Calculated properties

crystal  symmetry  case  method  remark  result
Al8 Ru1  I4/mmm  (101) facet, 14.2 Å film  r2SCAN meta-GGA  -  calculated electronic band gap 0.0 eV
Hf1 S2 Se1 Ta1 Te1  Pm  -  BEEF-vdW  -  calculated electronic band gap 0.0 eV
VMo2TaS8  P-6m2  neutral S vacancy (site 1 of 4), 36-atom cell, from the pure elements  rVV10  -  defect formation enthalpy ΔHf 3.0 eV
Hf6RuAl2  P-62m  neutral Ru-on-Al antisite, 27-atom cell, from the pure elements  MS-PBEl  doubtful: it includes the strain energy of another functional's geometry  defect formation enthalpy ΔHf 0.5 eV